Computed values

ordered Al₀.₅In₁.₅O₃ [Pm] was studied in DFT (PBE) (remark: doubtful: it includes the strain energy of another functional's geometry), where its formation enthalpy equals -1.67 eV/atom.

Within PET-MAD-S 1.6 (machine-learned potential), La₂Au₄GaSb [R3̄m] is found to have an elastic tensor component C11 of 74.99 GPa, an elastic tensor component C12 of 83.43 GPa, an elastic tensor component C13 of 66.71 GPa, an elastic tensor component C33 of 95.08 GPa and an elastic tensor component C44 of 1.01 GPa.